Calculated properties

* MoIrAu [P21/m, #11]: r²SCAN+rVV10 formation energy 0.04 eV per atom